Computed values

Formula & Case & Theory & Remark & Result \\
\hline
substitutional N at the O site in a-InGaZnO with In:Ga:Zn = 3:2:1 & relative to half a molecule each of N₂ and O₂, electron chemical potential at the CBM, O site with original nearest neighbours Ga at 1.85, 1.88 Å and In at 2.20 Å & HISS & a learned potential made the glass; not checked against measurements, and a related check on crystals missed; one site in one model & formation energy (charge +1) 6.12 eV; formation energy (charge -1) 3.98 eV \\
AlH(Me-amd) on Co(0001) & Me-amd: N,N'-dimethylacetamidinate & rev-vdW-DF2 & this method missed its lab check & formation energy (against Al(s), CH4(g), NH3(g) and H2(g)) 1.58 eV \\
CHCHCHCC(ads) on (Ni,Si)-terminated NiSi(111) (Si precoverage = 13.0 atoms/nm²) & supercell area of 1.16 nm² & rev-vdW-DF2 & this method missed its lab check on clean surfaces & formation energy (against CH4(g) and H2(g)) 6.55 eV; change in adsorption energy from the clean surface (positive if weaker) 0.52 eV \\
Cp adsorbed on Si-terminated C54-TiSi2(111) & - & r²SCAN+rVV10//rev-vdW-DF2 & the same calculation in rev-vdW-DF2 missed its lab check; the surface itself rearranges & formation energy (against CH4(g) and H2(g)) 6.04 eV \\
SiH2I adsorbed on Co/Si-terminated CoSi2(110) & - & rev-vdW-DF2 & this method missed its lab check & formation energy (against SiH4(g), HI(g) and H2(g)) -1.95 eV \\
amorphous gallium zinc oxide (1:1 Ga:Zn) with one O replaced by F & relative to half a molecule each of F₂ and O₂, electron chemical potential at the CBM, O site with original nearest neighbours Ga at 1.84, 1.86 Å and Zn at 1.94 Å & DD-PBE0 & a learned potential made the glass; not checked against measurements; one site in one model & formation energy (charge +1) 0.55 eV; formation energy (charge -1) 0.32 eV \\
cyclo[C(CH3)CH2CH2CH2CH2] adsorbed on Ir(211) & - & RPBE//rev-vdW-DF2 & the same calculation in rev-vdW-DF2 missed its lab check & formation energy (against CH4(g) and H2(g)) 5.39 eV \\
Cl interstitial in 5:1:3 (In:Ga:Zn) amorphous In-Ga-Zn oxide & at a site where it rests at charge -1 as a chloride ion, with Cl bonded to Zn at 2.25 Å, In at 2.64 Å, Zn at 2.66 Å, Fermi level at the conduction band minimum, against ½Cl2 & HSE06 & a learned potential made the glass; not checked against measurements; one site in one model & formation energy (charge -1) 0.23 eV \\
Ta(C₂H₅)I₄ on Al-terminated Al₃Ta(110) & - & r²SCAN+rVV10//rev-vdW-DF2 & the same calculation in rev-vdW-DF2 missed its lab check & formation energy (against Ta(s), CH4(g), HI(g) and H2(g)) -3.66 eV \\
Mo(NH₂)Cl₂/β-Mo₂N(001) (mixed Mo/N termination) & - & r²SCAN+rVV10//rev-vdW-DF2 & the same calculation in rev-vdW-DF2 missed its lab check; some starts fell apart, so it may be short-lived & formation energy (against Mo(s), HCl(g), NH3(g) and H2(g)) -4.19 eV \\
CH2NCH adsorbed on Si-terminated TaSi2(10-12) & - & rev-vdW-DF2 & this method missed its lab check; the surface itself rearranges & formation energy (against CH4(g), NH3(g) and H2(g)) 1.90 eV \\
(O₂)_i in a-InGaO (In:Ga = 2:1) & relative to O₂ gas with E_F at the conduction band minimum, for a void-adjacent site whose q = 0 configuration is triplet O₂ with neither O metal-bound & HSE06 (relaxed in HSE06) & a learned potential made the glass; not checked against measurements, and a related check on crystals missed; without dispersion; one site in one model & formation energy (charge 0) 1.00 eV; formation energy (charge -1) 0.55 eV; formation energy (charge -2) 0.84 eV \\
atomic O adsorbed on Ru(0001) precovered with 2.0 tmm per nm² & 1.02 nm² cell, tmm: trimethylenemethane & RPBE//rev-vdW-DF2 & the same calculation in rev-vdW-DF2 missed its lab check on clean surfaces & formation energy (against H2O(g) and H2(g)) -0.08 eV; change in adsorption energy from the clean surface (positive if weaker) 0.10 eV \\
an interstitial O2 molecule in amorphous In-Ga-Zn oxide (In:Ga:Zn = 1:4:1) & at a site beside a void where it rests at charge 0 as a triplet O2 molecule, with O bonded to Zn at 2.44 Å, and O bonded to no metal, Fermi level at the conduction band minimum, against O2 gas & HISS & a learned potential made the glass; not checked against measurements, and a related check on crystals missed; without dispersion; one site in one model & formation energy (charge 0) 1.65 eV; formation energy (charge -1) 0.61 eV; formation energy (charge -2) -1.11 eV \\
a vacancy of Zr in amorphous Zr61Ni39 & mean over sites & PBEsol on r²SCAN geometries & not checked against measurements; a learned potential made the glass; only 2 sites gave a value; sites were chosen for an easy hop of the host's atom & formation energy (against bulk Zr) 2.97 eV \\
CHC on Al/Ir-terminated IrAl(110) & - & optB88-vdW//rev-vdW-DF2 & the same calculation in rev-vdW-DF2 missed its lab check & formation energy (against CH4(g) and H2(g)) 2.96 eV \\
CH(SiH)CHCHCHCH ring adsorbed on Co/Si-terminated CoSi(100) & - & optB88-vdW//rev-vdW-DF2 & the same calculation in rev-vdW-DF2 missed its lab check & formation energy (against SiH4(g), CH4(g) and H2(g)) 4.20 eV \\
amorphous indium gallium oxide (1:2 In:Ga) with one O replaced by Cl & relative to half a molecule each of Cl₂ and O₂, electron chemical potential at the CBM, O site with original nearest neighbours Ga at 1.84, 1.88 Å and In at 2.17 Å & HSE06 & a learned potential made the glass; not checked against measurements; one site in one model & formation energy (charge +1) 2.30 eV \\
interstitial F in a-InGaZnO₄ cooled at a rate of 3 K ps⁻¹ & fluoride site at q = -1, F–In bond lengths 2.15, 2.24 and 2.29 Å, E_F at the CBM, referenced to ½F₂ & DD-PBE0 & a learned potential made the glass; not checked against measurements; one site in one model & formation energy (charge -1) -3.52 eV \\
CHCHCHCH on N/Ti-terminated TiN(100) & - & r²SCAN+rVV10//rev-vdW-DF2 & the same calculation in rev-vdW-DF2 missed its lab check & formation energy (against CH4(g) and H2(g)) 6.02 eV \\
CCHC on N-precovered Rh(111) (4.0 N/nm²) & supercell area of 1.01 nm² & optB88-vdW//rev-vdW-DF2 & the same calculation in rev-vdW-DF2 missed its lab check on clean surfaces & formation energy (against CH4(g) and H2(g)) 4.50 eV; change in adsorption energy from the clean surface (positive if weaker) 0.50 eV \\
Cl interstitial in 2:3:1 (In:Ga:Zn) amorphous In-Ga-Zn oxide & site where it relaxes to chloride at q = -1, with a Cl–In bond of 2.54 Å and a Cl–Ga bond of 2.56 Å, Fermi level at the CBM, referenced to ½Cl₂ & HSE06 (relaxed in HSE06) & a learned potential made the glass; not checked against measurements; one site in one model; the glass itself moved as HSE06 relaxed it & formation energy (charge -1) -0.93 eV \\
V_O defect in the interface region of a-Al₂O₃ on a-SiO₂ & 3.0 Å from interface 2 in a-SiO₂, coordinated by 2 Si, E_F at the a-Al₂O₃ VBM, chemical potential referenced to O₂ molecules & HISS & one site in one model; not converged with the cell's size; not checked against measurements & formation energy (charge +2) 0.01 eV \\
cyclo[C(CCH)CHCH(O)CHCHCH] surface species on molybdenum (111) & - & r²SCAN+rVV10//rev-vdW-DF2 & the same calculation in rev-vdW-DF2 missed its lab check & formation energy (against CH4(g), H2O(g) and H2(g)) 7.42 eV \\
AlO_ads on tungsten (110) & - & r²SCAN+rVV10//rev-vdW-DF2 & the same calculation in rev-vdW-DF2 missed its lab check & formation energy (against Al(s), H2O(g) and H2(g)) -2.13 eV \\
atomic O adsorbed on Al/Rh-terminated RhAl(110) & - & optB88-vdW//rev-vdW-DF2 & the same calculation in rev-vdW-DF2 missed its lab check & formation energy (against H2O(g) and H2(g)) -0.73 eV \\
Mo(PF₃)₄ on Si-terminated Mo₅Si₃(110) & - & r²SCAN+rVV10//rev-vdW-DF2 & the same calculation in rev-vdW-DF2 missed its lab check; some starts fell apart, so it may be short-lived & formation energy (against Mo(s), HF(g), PH3(g) and H2(g)) -9.81 eV \\
an O vacancy near the interface of monoclinic HfO2(001) on amorphous SiO2 & 3.5 Å into the monoclinic HfO2 from interface 2, at a site bonded to 3 Hf, Fermi level at the VBM of monoclinic HfO2, against O2 molecules & HISS & one site in one model; not checked against measurements & formation energy (charge 0) 6.86 eV; formation energy (charge -1) 13.00 eV; formation energy (charge -2) 19.23 eV \\
substitutional F at the O site in a-InGaZnO with In:Ga:Zn = 10:1:1 & relative to half a molecule each of F₂ and O₂, electron chemical potential at the CBM, O site with original nearest neighbours Ga at 1.86, 1.87 Å and Zn at 1.97 Å & HSE06 & a learned potential made the glass; not checked against measurements; one site in one model & formation energy (charge +1) -1.44 eV \\
RuH₂(PF₃)₃ on Al-terminated RuAl(100) & - & RPBE//rev-vdW-DF2 & the same calculation in rev-vdW-DF2 missed its lab check & formation energy (against Ru(s), HF(g), PH3(g) and H2(g)) -5.12 eV \\
(O₂)_i in a-InGaO (In:Ga = 1:5) & relative to O₂ gas with E_F at the conduction band minimum, for a void-adjacent site whose q = 0 configuration is triplet O₂ with neither O metal-bound & HSE06 (relaxed in HSE06) & a learned potential made the glass; not checked against measurements, and a related check on crystals missed; without dispersion; one site in one model; includes a lasting rearrangement of the glass & formation energy (charge -1) 0.23 eV; formation energy (charge -2) -0.37 eV \\
OC(O)C(O)O_ads on copper (111) & - & rev-vdW-DF2 & this method missed its lab check & formation energy (against H2O(g), CH4(g) and H2(g)) 4.55 eV \\